First-principles data

## pyrochlore Mn₂In₂O₇
HSE06 fit to orders, Monte Carlo results
Curie temperature TC from exchange parameters fitted to HSE06 energies of magnetic configurations: 121 K
observed: Curie temperature 120 K (pyrochlore)

## Fe1 O6 Tl3 in R3̄, transition: Curie
HSE06 fit to orders, Monte Carlo results
Curie temperature TC from exchange parameters fitted to HSE06 energies of magnetic configurations: 25 K

## NiMnSc2O6 in P21/c
HSE06 fit to orders, Monte Carlo results
Curie temperature TC from exchange parameters fitted to HSE06 energies of magnetic configurations: 13 K